formula & symmetry & case & method & remark & ionization potential [eV] \\
\hline
CrGaSe$_{3}$ & P2$_{1}$/m, No. 11 & two-dimensional structure, thickness 1 layer & DFT (LDA) & - & 5.67 \\
Cs$_{3}$H$_{2}$F(100) surface & I4/mmm, No. 139 & film 10.8 angstroms in thickness & DFT (LDA) & - & 2.98 \\
WMoSe$_{2}$Te$_{2}$ & Cm, No. 8 & two-dimensional structure, thickness 1 layer & r2SCAN+D3(BJ) & - & 5.09 \\
Ag$_{2}$SeO$_{4}$(001) surface & Fddd, No. 70 & film 12.5 angstroms in thickness & BLYP+D3(BJ) & - & 6.03 \\
IrAsTe(001) surface & P2$_{1}$3, No. 198 & film 9.2 angstroms in thickness & DFT (PBEsol) & - & 4.82 \\
wolframite-type GaTaO4 & P2/c & (001) surface, 7.4 Å film & DFT (PBEsol) & - & 6.81 \\
LiH2N & - & neutral H vacancy in a sheet, 48-atom cell & DFT (r2SCAN) & - & 4.58 \\
Pb2CdSeTe2 & P3m1 & (11-20) surface, 6.6 Å film & MS1 & - & 4.95 \\
InSnSe$_{3}$ & P$\bar{3}$1m, No. 162 & two-dimensional structure, 2-layer & r2SCAN+rVV10 & - & 5.83 \\
In$_{3}$AlAs$_{2}$Sb$_{2}$(11$\bar{2}$0) surface & P3m1, No. 156 & film 10.9 angstroms in thickness & DFT (r2SCAN) & - & 4.95 \\
BaSrTe2 & R3m & (11-20) surface, 11.7 Å film & r2SCAN+D4 & - & 4.26 \\
Mo$_{2}$S$_{2}$SeTe & Cm, No. 8 & two-dimensional structure, thickness 1 layer & DFT (LDA) & doubtful & 5.75 \\
Te$_{2}$As$_{2}$S & P$\bar{1}$, No. 2 & two-dimensional structure, 2-layer & rVV10 & - & 5.46 \\
KLuO2 & P63/mmc & (11-20) surface, 6.7 Å film & HISS+SOC & - & 4.45 \\
UPb$_{2}$TeO$_{8}$(001) surface & P2$_{1}$/c, No. 14 & film 4.0 angstroms in thickness & DFT (r2SCAN) & - & 6.23 \\
Ge$_{4}$Si(100) surface & C2/m, No. 12 & H-terminated 11.5 Å slab & DFT (r2SCAN) & - & 4.70 \\
Ba$_{2}$SeTe(110) surface & P4/mmm, No. 123 & film 16.9 angstroms in thickness & HISS+SOC & - & 4.85 \\
CsPb$_{2}$F$_{5}$(100) surface & I4/mmm, No. 139 & film 7.1 angstroms in thickness & hybrid DFT (HSE06) & doubtful: the cell's symmetry or starting geometry may have kept it from a lower structure & 5.23 \\
SrSnS$_{2}$(110) surface & Pmn2$_{1}$, No. 31 & film 11.7 angstroms in thickness & DFT (r2SCAN) & - & 3.44 \\
CdHg$_{3}$S$_{2}$Te$_{2}$(11$\bar{2}$0) surface & R3m, No. 160 & film 6.6 angstroms in thickness & hybrid DFT (HSE06) & - & 5.79 \\
Sc$_{2}$InAlN$_{4}$(110) surface & P4mm, No. 99 & film 11.1 angstroms in thickness & HISS & - & 4.66 \\
CsIBr$_{2}$(11$\bar{2}$0) surface & R$\bar{3}$m, No. 166 & film 16.1 angstroms in thickness & rev-vdW-DF2 & - & 5.96 \\
Ga3TeSeS & - & sheet & DFT (PBEsol) & doubtful & 5.16 \\
SrAu2SiSe4 & I222 & (100) surface, 6.6 Å film & SCAN+rVV10 & - & 5.82 \\
ZnGeO3 & Pnma & (001) surface, 10.0 Å film & SCAN+rVV10 & - & 7.35 \\
Ag$_{3}$AuSe$_{2}$(10$\bar{1}$0) surface & R32, No. 155 & film 8.4 angstroms in thickness & hybrid DFT (HSE06) & - & 5.83 \\
Tl$_{2}$ZrBr$_{6}$ & - & film, in (001) orientation,, thickness ≈ 12 Å, indices referred to the ordered cell, I substituted for the outermost Br & DFT (PBEsol) & - & 6.28 \\
gamma-MnO$_{2}$(001) surface & C2/m, No. 12 & film 15.0 angstroms in thickness & DFT (PBEsol) & not the ground state & 6.68 \\
CdBr$_{2}$ & - & two-dimensional structure & PBEsol+D3(BJ) & - & 6.97 \\
BaMgBiH(101) surface & P4/nmm, No. 129 & film 8.4 angstroms in thickness & DFT (LDA) & - & 4.48 \\
MgVO$_{3}$(010) surface & Cmcm, No. 63 & film 15.2 angstroms in thickness & hybrid DFT (HSE06) & - & 6.66 \\
In2AsSb & I-42d & (110) surface, 8.9 Å film & MS-B86bl & - & 4.67 \\